Relaxed structures from a DFT study of these cases:
- an O vacancy with added H near the interface of orthorhombic HfO2(100) on amorphous SiO2
- an O vacancy near the interface of orthorhombic HfO2(100) on amorphous SiO2

They can include metastable forms and reference structures, such as a clean host or a free molecule. Learned potentials proposed many of the starting structures, and made any amorphous part.

A periodic cell (Hf50O173Si37, charge +1, net moment 1 μB), relaxed in r2SCAN:
260
Lattice="11.2608 0 0 0.0512 11.2991 0 0 0 25.829" pbc="T T T"
O 11.143 10.247 0.011
O 6.69 1.1 0.115
O 2.86 6.031 0.144
O 4.925 7.662 0.206
O 9.257 1.918 0.27
O 0.322 6.776 0.307
O 7.226 8.86 0.255
O 4.846 4.154 0.398
O 2.431 10.927 0.367
Hf 2.399 1.852 0.919
Hf 9.064 4.127 0.916
Hf 1.079 4.964 0.903
Hf 3.536 9.306 1.052
Hf 11.242 8.596 1.158
Hf 6.793 10.709 1.219
Hf 5.872 2.804 1.322
Hf 4.609 5.887 1.257
Hf 10.416 0.629 1.403
Hf 8.188 7.398 1.381
O 8.745 10.715 1.728
O 4.218 1.608 1.764
O 10.857 3.7 1.808
O 6.543 6.2 1.854
O 1.843 8.433 1.865
O 0.941 1.107 2.425
O 7.666 3.336 2.389
O 2.014 3.413 2.405
O 5.317 10.068 2.374
O 9.888 7.918 2.531
O 3.221 5.585 2.641
O 8.851 5.602 2.554
O 4.142 7.903 2.638
O 10.994 10.207 2.646
O 6.462 1.03 2.696
O 0.719 6.121 2.929
O 5.29 3.999 3.017
O 7.477 8.629 2.99
O 3.014 10.69 3.003
O 9.76 1.632 3.091
Hf 4.591 0.527 3.57
Hf 0.261 2.858 3.57
Hf 7.025 5.114 3.609
Hf 2.402 7.309 3.579
Hf 9.231 9.68 3.673
Hf 5.627 8.572 3.935
Hf 1.258 10.854 3.945
Hf 7.914 1.827 3.976
Hf 3.417 4.075 3.981
Hf 10.26 6.297 3.978
O 3.475 1.975 4.436
O 10.289 4.234 4.485
O 5.799 6.508 4.467
O 1.246 8.764 4.483
O 8.058 11.07 4.503
O 0.504 1.303 4.989
O 7.264 3.576 5.027
O 9.521 8.097 5.025
O 5.038 10.331 4.994
O 2.733 5.822 5.089
O 1.659 3.558 5.183
O 8.424 5.83 5.193
O 10.662 10.356 5.216
O 6.143 1.312 5.281
O 3.933 8.062 5.253
O 9.115 2.041 5.726
O 4.646 4.264 5.707
O 0.155 6.526 5.704
O 6.91 8.809 5.679
O 2.451 11.058 5.703
Hf 2.291 1.817 6.228
Hf 9.07 4.09 6.236
Hf 4.559 6.331 6.245
Hf 0.054 8.615 6.217
Hf 6.819 10.87 6.238
Hf 10.31 0.647 6.551
Hf 5.846 2.888 6.615
Hf 1.351 5.132 6.609
Hf 8.079 7.425 6.561
Hf 3.636 9.657 6.579
O 10.885 3.968 7.128
O 6.395 6.235 7.115
O 1.903 8.53 7.104
O 8.629 10.811 7.137
O 4.106 1.77 7.16
O 0.819 1.148 7.549
O 3.129 5.67 7.649
O 9.844 7.957 7.614
O 5.384 10.23 7.623
O 7.632 3.44 7.683
O 8.763 5.686 7.823
O 10.982 10.184 7.761
O 6.493 1.181 7.926
O 1.971 3.402 7.877
O 4.261 7.965 7.891
O 0.738 6.273 8.314
O 7.481 8.578 8.336
O 3.051 10.784 8.348
O 9.732 1.745 8.387
O 5.282 3.978 8.389
Hf 2.449 7.431 8.809
Hf 9.172 9.724 8.834
Hf 4.711 0.65 8.89
Hf 0.168 2.892 8.872
Hf 6.975 5.202 8.858
Hf 1.183 10.822 9.066
Hf 10.162 6.442 9.171
Hf 7.897 1.928 9.299
Hf 3.454 4.047 9.256
Hf 5.68 8.706 9.289
O 1.177 8.754 9.627
O 5.876 6.659 9.75
O 10.323 4.369 9.8
O 3.496 1.941 9.908
O 8.186 11.22 9.917
O 0.609 1.256 10.059
O 2.587 5.804 10.198
O 9.522 8.151 10.211
O 5.094 10.46 10.236
O 10.635 10.384 10.302
O 7.287 3.722 10.395
O 8.384 5.958 10.411
O 6.163 1.477 10.599
O 1.595 3.546 10.59
O 3.889 8.149 10.611
O 6.924 8.932 11.047
O 2.17 10.87 11.025
O 9.179 2.243 11.07
O 4.57 4.147 11.065
O 11.258 6.547 11.07
Hf 4.462 6.226 11.187
Hf 2.17 1.599 11.417
Hf 9.067 4.277 11.441
Hf 0.046 8.673 11.387
Hf 9.966 0.466 11.634
Hf 6.689 10.948 11.64
Hf 1.341 5.256 11.708
Hf 8.085 7.506 11.889
Hf 5.962 3.009 12.094
Hf 3.225 9.6 12.146
O 1.744 8.309 12.246
O 6.145 6.225 12.357
O 8.428 11.131 12.54
O 0.318 1.598 12.56
O 10.919 4.175 12.588
O 2.922 6.021 12.837
O 9.752 8.239 12.83
O 3.391 0.911 12.892
O 10.928 10.351 12.887
O 8.779 5.749 12.95
O 5.108 10.26 13.023
O 6.002 1.198 13.089
O 7.682 3.611 13.194
O 1.953 3.462 13.258
Si 0.357 2.961 13.4
O 4.604 3.395 13.557
Si 4.704 0.42 13.736
O 7.206 8.011 13.688
Si 6.171 6.83 13.902
Si 10.225 9.337 13.962
O 2.731 9.755 14.116
Si 8.08 4.904 14.169
Si 3.247 3.557 14.366
Si 3.247 6.404 14.42
O 4.677 7.163 14.392
O 6.754 5.601 14.792
O 0.229 8.755 14.754
O 11.092 2.757 14.856
O 3.177 4.969 15.143
Si 1.801 8.912 15.119
O 9.099 9.639 15.076
O 2.25 7.355 15.197
O 4.649 0.625 15.355
O 2.834 2.41 15.427
O 9.112 4.848 15.404
O 0.391 0.338 15.919
Si 11.07 1.816 16.171
Si 4.049 1.809 16.326
O 9.51 7.354 16.361
O 9.51 1.634 16.537
O 5.047 3.097 16.471
Si 9.159 8.941 16.56
O 1.759 9.533 16.631
Si 9.512 5.772 16.703
Si 0.542 10.491 17.093
O 7.482 3.095 17.245
O 10.91 5.13 17.21
O 0.593 2.665 17.298
O 10.387 9.699 17.322
O 7.735 9.114 17.352
Si 6.011 3.558 17.69
O 3.611 1.4 17.834
Si 8.688 2.201 17.803
O 8.551 5.549 17.956
O 6.032 5.132 18.103
Si 11.109 3.818 18.16
O 0.812 0.023 18.444
O 8.072 0.957 18.612
O 9.715 3.126 18.663
Si 7.045 8.888 18.831
Si 7.302 5.787 18.919
O 5.547 2.706 18.98
O 5.436 9.032 19.127
O 7.293 7.354 19.229
Si 4.22 1.842 19.298
O 0.742 4.223 19.413
O 1.284 6.853 19.66
O 7.773 9.928 19.83
Si 8.422 0.075 19.916
Si 0.334 10.917 19.919
O 0.561 9.336 19.978
O 4.664 0.52 20.086
O 10.045 11.22 20.057
O 7.484 5.044 20.339
O 3.29 2.675 20.351
Si 1.195 5.405 20.385
O 3.078 8.711 20.381
Si 1.545 8.207 20.52
Si 4.685 8.772 20.564
O 2.669 5.124 20.95
O 1.021 0.439 21.079
O 5.112 4.341 21.142
O 7.946 0.889 21.201
O 5.191 7.419 21.302
Si 3.602 3.906 21.399
Si 6.611 4.62 21.631
Si 4.686 0.173 21.673
O 0.187 5.505 21.652
O 5.09 9.906 21.656
O 1.05 7.944 22.048
O 7.258 3.273 22.219
O 3.269 0.409 22.353
Si 7.231 1.677 22.374
Si 1.7 0.663 22.511
O 5.728 1.099 22.489
O 6.514 5.769 22.775
Si 0.441 6.629 22.794
Si 5.469 7.009 22.846
O 3.431 3.661 22.999
O 1.42 2.148 23.098
O 4.091 6.679 23.616
O 10.339 6.784 23.641
O 1.216 10.897 23.623
O 8.077 1.398 23.734
O 6.173 8.209 23.708
O 1.603 6.223 23.827
Si 2.538 2.85 24.083
Si 2.82 6.962 24.615
O 3.323 1.738 24.934
O 2.647 8.491 25.116
Si 7.892 1.935 25.219
Si 10.129 6.448 25.224
Si 5.859 8.688 25.2
Si 1.132 11.083 25.206
O 1.881 3.586 25.439
O 10.623 4.793 25.466
O 7.404 3.437 25.579
O 5.187 10.115 25.58
O 0.579 1.254 25.73
O 8.585 5.902 25.781
O 9.63 7.996 25.816

A periodic cell (HHf50O173Si37, charge +3), relaxed in r2SCAN:
261
Lattice="11.2608 0 0 0.0512 11.2991 0 0 0 25.829" pbc="T T T"
O 11.121 10.242 0.012
O 6.673 1.089 0.11
O 2.836 6.026 0.103
O 4.903 7.669 0.201
O 9.239 1.889 0.252
O 0.304 6.756 0.284
O 7.209 8.848 0.271
O 4.829 4.133 0.394
O 2.414 10.921 0.356
Hf 2.397 1.833 0.897
Hf 9.056 4.098 0.888
Hf 1.065 4.946 0.868
Hf 3.517 9.294 1.03
Hf 11.225 8.575 1.132
Hf 4.587 5.881 1.21
Hf 6.779 10.701 1.21
Hf 5.864 2.783 1.304
Hf 10.405 0.611 1.386
Hf 8.174 7.375 1.366
O 8.729 10.693 1.737
O 4.211 1.587 1.768
O 10.848 3.68 1.796
O 6.52 6.177 1.842
O 1.826 8.415 1.857
O 0.928 1.086 2.42
O 7.659 3.318 2.377
O 2.009 3.389 2.406
O 5.324 10.054 2.391
O 8.839 5.581 2.549
O 9.879 7.898 2.518
O 3.22 5.568 2.611
O 4.13 7.897 2.642
O 10.985 10.184 2.64
O 6.46 1.015 2.695
O 0.709 6.101 2.922
O 5.287 3.958 3.025
O 7.473 8.585 3.012
O 3.01 10.671 3
O 9.752 1.614 3.089
Hf 0.254 2.834 3.546
Hf 2.383 7.287 3.547
Hf 4.587 0.505 3.555
Hf 7.011 5.09 3.579
Hf 9.215 9.659 3.648
Hf 3.411 4.049 3.942
Hf 5.615 8.552 3.928
Hf 1.25 10.833 3.921
Hf 7.91 1.81 3.956
Hf 10.247 6.279 3.953
O 3.471 1.948 4.443
O 10.288 4.217 4.484
O 5.79 6.483 4.466
O 1.242 8.741 4.48
O 8.057 11.051 4.515
O 0.5 1.279 4.983
O 7.267 3.558 5.021
O 9.519 8.077 5.024
O 5.032 10.315 5.015
O 2.733 5.797 5.063
O 1.656 3.532 5.179
O 8.414 5.815 5.191
O 10.65 10.338 5.211
O 6.137 1.294 5.282
O 3.94 8.039 5.28
O 9.107 2.022 5.733
O 4.645 4.239 5.697
O 0.148 6.507 5.704
O 6.904 8.791 5.702
O 2.441 11.027 5.705
Hf 2.292 1.782 6.198
Hf 9.069 4.075 6.207
Hf 4.567 6.289 6.207
Hf 0.043 8.601 6.186
Hf 6.826 10.849 6.223
Hf 10.303 0.622 6.526
Hf 8.085 7.408 6.545
Hf 5.855 2.87 6.583
Hf 1.346 5.107 6.557
Hf 3.642 9.64 6.574
O 10.882 3.957 7.123
O 6.392 6.228 7.12
O 1.887 8.517 7.1
O 4.103 1.776 7.179
O 8.624 10.786 7.159
O 0.801 1.139 7.54
O 3.126 5.633 7.625
O 9.847 7.945 7.625
O 7.624 3.44 7.683
O 5.403 10.208 7.666
O 8.776 5.675 7.827
O 10.981 10.164 7.772
O 6.497 1.175 7.925
O 1.968 3.37 7.869
O 4.227 7.973 7.951
O 0.744 6.241 8.321
O 3.057 10.807 8.328
O 9.73 1.74 8.398
O 5.278 3.981 8.379
O 7.489 8.527 8.385
Hf 0.144 2.897 8.842
Hf 6.984 5.192 8.83
Hf 2.401 7.408 8.758
Hf 9.181 9.707 8.843
Hf 4.718 0.64 8.869
Hf 1.185 10.849 9.031
Hf 3.449 4.006 9.17
Hf 10.161 6.455 9.164
Hf 7.902 1.917 9.282
Hf 5.678 8.704 9.29
O 5.743 6.583 9.716
O 1.264 8.778 9.673
O 10.357 4.4 9.829
O 3.544 1.977 9.913
O 8.183 11.203 9.929
O 0.633 1.285 10.052
O 2.781 5.817 10.17
O 9.585 8.153 10.242
O 10.673 10.394 10.334
O 5.037 10.463 10.302
O 7.316 3.718 10.38
O 8.376 5.98 10.41
O 1.642 3.57 10.541
O 6.186 1.47 10.593
O 4.009 8.186 10.768
O 2.221 10.93 10.948
O 4.646 4.242 10.99
O 6.939 8.922 11.043
O 9.196 2.246 11.091
O 0.148 6.608 11.063
Hf 4.546 6.263 11.286
Hf 2.189 1.621 11.386
Hf 9.076 4.283 11.441
Hf 0.15 8.72 11.427
Hf 6.743 10.944 11.631
Hf 10.003 0.479 11.66
Hf 1.387 5.233 11.653
Hf 8.161 7.536 11.889
Hf 5.999 3.02 12.046
Hf 3.377 9.724 12.008
O 6.209 6.288 12.372
O 1.864 8.543 12.364
O 0.372 1.628 12.546
O 10.963 4.21 12.562
O 8.459 11.119 12.55
O 2.908 6.091 12.807
O 9.826 8.255 12.824
O 3.393 0.812 12.889
O 8.804 5.763 12.95
O 10.96 10.391 12.957
O 6.03 1.213 13.068
O 5.132 10.251 13.096
O 1.983 3.518 13.238
O 7.667 3.648 13.179
Si 0.39 2.995 13.385
O 4.597 3.401 13.469
Si 4.76 0.447 13.744
O 7.276 8.071 13.69
Si 6.232 6.91 13.92
Si 10.218 9.352 13.985
Si 8.085 4.929 14.175
Si 3.284 3.602 14.342
O 4.697 7.248 14.28
Si 3.278 6.471 14.39
O 2.585 9.963 14.389
H 2.351 10.876 14.612
O 11.129 2.757 14.829
O 6.762 5.653 14.791
O 0.185 8.705 14.804
O 3.251 5.03 15.095
O 9.066 9.647 15.062
O 2.341 7.444 15.216
Si 1.687 8.9 15.315
O 4.643 0.652 15.351
O 2.874 2.455 15.397
O 9.1 4.847 15.413
O 0.426 0.331 15.937
Si 11.114 1.836 16.162
Si 4.068 1.851 16.338
O 9.445 7.359 16.363
O 9.556 1.663 16.505
O 5.094 3.106 16.473
Si 9.057 8.941 16.55
Si 9.502 5.776 16.721
O 1.599 9.5 16.814
O 0.658 2.715 17.244
O 10.928 5.16 17.182
Si 0.391 10.534 17.184
O 7.515 3.029 17.306
O 7.617 9.107 17.297
O 10.243 9.738 17.336
Si 6.049 3.519 17.73
O 3.582 1.432 17.821
Si 8.769 2.177 17.822
O 8.573 5.517 17.985
Si 11.165 3.848 18.132
O 6.061 5.091 18.128
O 0.528 0.168 18.484
O 8.275 0.878 18.611
O 9.794 3.128 18.649
Si 6.98 8.872 18.804
Si 7.318 5.773 18.943
O 5.551 2.647 18.99
O 5.379 8.998 19.114
O 7.282 7.347 19.186
Si 4.19 1.836 19.31
O 0.814 4.25 19.37
O 1.315 6.869 19.64
O 0.674 9.383 19.842
O 7.709 9.911 19.792
Si 8.417 0.016 19.965
Si 0.268 10.923 19.988
O 4.576 0.49 20.08
O 9.987 11.029 20.345
O 3.285 2.695 20.357
O 7.505 5.064 20.376
Si 1.223 5.423 20.37
Si 1.544 8.224 20.503
O 3.088 8.692 20.475
Si 4.693 8.761 20.588
O 2.684 5.149 20.972
O 1.022 0.464 21.079
O 7.834 0.907 21.146
O 5.128 4.343 21.132
O 5.235 7.412 21.304
Si 3.615 3.924 21.403
O 0.18 5.518 21.609
Si 4.661 0.158 21.672
Si 6.617 4.624 21.654
O 5.136 9.91 21.651
O 0.923 7.998 21.992
O 7.257 3.276 22.245
O 3.25 0.339 22.381
Si 7.183 1.68 22.362
Si 1.693 0.652 22.518
O 5.667 1.137 22.476
Si 0.39 6.655 22.747
O 6.504 5.755 22.814
Si 5.476 7.008 22.852
O 3.45 3.671 23.005
O 1.441 2.142 23.103
O 4.08 6.705 23.607
O 10.297 6.758 23.618
O 1.173 10.891 23.617
O 8.037 1.358 23.713
O 6.181 8.208 23.715
O 1.575 6.282 23.77
Si 2.561 2.846 24.075
Si 2.794 6.976 24.582
O 3.343 1.738 24.938
O 2.622 8.498 25.116
Si 7.875 1.91 25.193
Si 10.108 6.426 25.2
Si 5.851 8.687 25.197
Si 1.11 11.074 25.197
O 1.882 3.572 25.431
O 10.61 4.77 25.446
O 7.394 3.414 25.563
O 5.178 10.114 25.587
O 0.568 1.247 25.729
O 8.571 5.879 25.776
O 9.61 7.976 25.802

A periodic cell (HHf50O173Si37, charge +3), relaxed in r2SCAN:
261
Lattice="11.2608 0 0 0.0512 11.2991 0 0 0 25.829" pbc="T T T"
O 11.115 10.234 0
O 6.671 1.076 0.1
O 2.829 6.014 0.11
O 4.892 7.66 0.216
O 9.234 1.886 0.259
O 0.286 6.747 0.291
O 7.194 8.839 0.266
O 4.821 4.119 0.383
O 2.405 10.908 0.362
Hf 1.053 4.933 0.849
Hf 2.389 1.82 0.893
Hf 9.046 4.093 0.882
Hf 3.504 9.282 1.038
Hf 11.209 8.572 1.127
Hf 4.58 5.86 1.209
Hf 6.766 10.691 1.206
Hf 5.858 2.77 1.294
Hf 10.4 0.6 1.38
Hf 8.16 7.371 1.363
O 8.719 10.682 1.73
O 4.202 1.579 1.766
O 10.838 3.677 1.792
O 6.51 6.169 1.839
O 1.809 8.402 1.852
O 0.916 1.081 2.419
O 7.647 3.311 2.373
O 1.996 3.381 2.397
O 5.315 10.045 2.397
O 8.826 5.574 2.548
O 9.864 7.894 2.517
O 3.205 5.56 2.605
O 10.976 10.177 2.636
O 6.45 1.01 2.687
O 4.104 7.898 2.674
O 0.691 6.092 2.921
O 5.273 3.957 3.011
O 7.455 8.575 3.014
O 2.997 10.666 3
O 9.742 1.606 3.086
Hf 0.239 2.827 3.54
Hf 2.347 7.27 3.539
Hf 4.577 0.496 3.553
Hf 7.002 5.081 3.571
Hf 9.198 9.657 3.643
Hf 3.394 4.035 3.924
Hf 5.6 8.546 3.942
Hf 1.241 10.828 3.923
Hf 7.899 1.803 3.95
Hf 10.228 6.275 3.953
O 3.453 1.936 4.435
O 10.271 4.212 4.482
O 5.784 6.469 4.467
O 1.233 8.738 4.478
O 8.035 11.047 4.505
O 0.49 1.274 4.986
O 7.253 3.553 5.018
O 9.502 8.073 5.021
O 5.013 10.311 5.021
O 2.722 5.787 5.052
O 1.643 3.523 5.17
O 8.397 5.812 5.2
O 10.631 10.339 5.202
O 6.12 1.293 5.273
O 3.966 8.027 5.351
O 9.09 2.018 5.731
O 4.631 4.221 5.684
O 0.138 6.505 5.695
O 6.9 8.796 5.702
O 2.429 11.019 5.719
Hf 2.29 1.776 6.201
Hf 9.054 4.067 6.206
Hf 4.56 6.246 6.193
Hf 11.28 8.607 6.178
Hf 6.801 10.85 6.22
Hf 10.302 0.626 6.523
Hf 1.331 5.094 6.541
Hf 8.064 7.409 6.547
Hf 5.847 2.861 6.584
Hf 3.632 9.638 6.61
O 10.867 3.948 7.117
O 6.357 6.257 7.146
O 1.862 8.513 7.086
O 8.611 10.79 7.142
O 4.1 1.776 7.172
O 0.794 1.148 7.546
O 3.106 5.65 7.622
O 9.821 7.951 7.622
O 7.603 3.455 7.688
O 5.394 10.217 7.671
O 8.744 5.677 7.835
O 10.977 10.171 7.76
O 6.491 1.186 7.919
O 1.967 3.379 7.863
O 4.158 8.045 8.104
O 0.7 6.212 8.302
O 9.72 1.745 8.39
O 5.258 3.997 8.38
O 7.458 8.538 8.401
O 3.046 10.83 8.352
Hf 2.326 7.395 8.735
Hf 0.145 2.892 8.836
Hf 6.952 5.209 8.846
Hf 9.141 9.731 8.817
Hf 4.718 0.649 8.88
Hf 1.181 10.852 9.044
Hf 3.438 4.024 9.193
Hf 10.127 6.449 9.158
Hf 7.891 1.939 9.28
Hf 5.67 8.724 9.366
O 1.232 8.786 9.663
O 10.359 4.408 9.833
O 5.711 6.596 9.768
O 3.519 1.973 9.913
O 8.162 11.228 9.908
O 0.629 1.282 10.062
O 2.779 5.866 10.199
O 9.567 8.166 10.237
O 10.622 10.423 10.279
O 5.079 10.496 10.301
O 7.304 3.746 10.386
O 8.366 5.999 10.424
O 1.627 3.564 10.508
O 6.178 1.51 10.598
O 4.601 4.238 11.008
O 0.121 6.608 11.038
O 2.17 10.893 11.041
O 9.193 2.268 11.063
O 4.126 8.241 11.1
O 6.985 8.948 11.079
Hf 4.542 6.287 11.349
Hf 11.27 8.757 11.341
Hf 2.196 1.594 11.408
Hf 9.065 4.297 11.445
Hf 10.008 0.514 11.635
Hf 1.324 5.197 11.615
Hf 6.759 10.986 11.64
Hf 8.14 7.529 11.944
Hf 6.002 3.056 12.058
Hf 3.397 9.822 12.247
O 1.771 8.455 12.293
O 6.241 6.183 12.394
H 2.101 7.572 12.537
O 8.485 11.167 12.546
O 0.353 1.611 12.556
O 10.962 4.189 12.566
O 3.491 0.811 12.855
O 2.756 6.131 12.861
O 9.829 8.235 12.85
O 10.969 10.352 12.857
O 8.832 5.756 12.971
O 6.086 1.281 13.089
O 5.267 10.313 13.115
O 1.996 3.449 13.197
O 7.717 3.633 13.179
Si 0.391 2.975 13.394
O 4.602 3.431 13.491
O 7.234 8.007 13.728
Si 4.838 0.488 13.781
Si 6.23 6.806 13.947
Si 10.303 9.346 13.982
Si 8.137 4.897 14.194
O 2.843 9.75 14.188
Si 3.265 3.544 14.341
O 4.678 7.086 14.271
Si 3.222 6.407 14.47
O 0.327 8.787 14.75
O 11.15 2.792 14.849
O 6.8 5.582 14.83
O 3.153 4.952 15.115
O 9.153 9.632 15.064
Si 1.873 8.965 15.207
O 2.331 7.402 15.3
O 4.738 0.694 15.38
O 2.867 2.386 15.381
O 9.164 4.836 15.419
O 0.383 0.352 15.905
Si 11.088 1.842 16.165
O 9.536 7.351 16.344
Si 4.072 1.851 16.351
O 9.519 1.7 16.482
O 5.031 3.163 16.491
Si 9.169 8.934 16.561
Si 9.546 5.776 16.727
O 1.78 9.604 16.693
Si 0.519 10.536 17.118
O 10.949 5.149 17.229
O 0.627 2.685 17.279
O 7.479 3.086 17.258
O 7.737 9.096 17.331
O 10.391 9.7 17.317
Si 6.021 3.574 17.721
O 3.6 1.427 17.834
Si 8.714 2.212 17.788
O 8.567 5.547 17.96
O 6.055 5.143 18.135
Si 11.144 3.823 18.166
O 0.713 0.11 18.451
O 8.169 0.923 18.568
O 9.743 3.133 18.647
Si 7.047 8.881 18.821
Si 7.333 5.793 18.948
O 5.551 2.692 18.986
O 5.433 8.992 19.099
O 7.339 7.362 19.241
Si 4.213 1.845 19.312
O 0.784 4.204 19.416
O 1.303 6.84 19.642
O 7.742 9.946 19.808
Si 8.429 0.071 19.913
O 0.62 9.345 19.885
Si 0.319 10.915 19.932
O 4.631 0.505 20.076
O 10.03 11.145 20.167
O 3.295 2.683 20.365
O 7.509 5.047 20.365
Si 1.208 5.401 20.384
O 3.09 8.69 20.395
Si 1.551 8.203 20.491
Si 4.697 8.751 20.549
O 2.671 5.132 20.985
O 1.044 0.425 21.071
O 7.909 0.944 21.139
O 5.124 4.35 21.137
O 5.206 7.401 21.291
Si 3.616 3.915 21.408
Si 6.618 4.624 21.649
O 0.168 5.51 21.624
O 5.123 9.89 21.628
Si 4.687 0.148 21.662
O 0.994 7.965 22.006
O 7.248 3.279 22.256
O 3.278 0.352 22.371
Si 7.216 1.679 22.355
Si 1.713 0.634 22.505
O 5.717 1.094 22.473
O 6.507 5.766 22.8
Si 0.402 6.644 22.757
Si 5.46 7.005 22.84
O 3.457 3.656 23.01
O 1.446 2.122 23.091
O 4.073 6.688 23.607
O 10.304 6.774 23.619
O 1.2 10.875 23.612
O 8.065 1.361 23.711
O 6.152 8.208 23.712
O 1.566 6.247 23.796
Si 2.558 2.829 24.068
Si 2.789 6.96 24.585
O 3.337 1.722 24.939
O 2.616 8.483 25.119
Si 7.876 1.902 25.19
Si 10.098 6.425 25.195
Si 5.831 8.677 25.198
Si 1.11 11.062 25.189
O 1.874 3.557 25.422
O 10.597 4.763 25.434
O 7.387 3.405 25.561
O 5.16 10.104 25.595
O 0.563 1.234 25.722
O 8.562 5.876 25.774
O 9.596 7.973 25.8
